PBEsol (partly with r²SCAN force constants) + T-matrix and Boltzmann transport run on 3C-SiC (F-43m), interstitial Ni, neutral, 1e20 defects/cm³ (remark: the same calculation in r2SCAN missed its lab check; may not be converged in the phonon mesh) finished: phonon thermal conductivity at room temperature including only the defect's force-constant perturbation and not its mass = 336 W/mK
HSE06 (partly with r²SCAN force constants) + T-matrix and Boltzmann transport run on wurtzite aluminum nitride, Zn in an interstitial position, direction-averaged, at a neutral defect density of 1e20 cm^-3 (remark: the same calculation in r2SCAN missed its lab check) finished: phonon thermal conductivity at room temperature including only the defect's force-constant perturbation and not its mass = 162 W/mK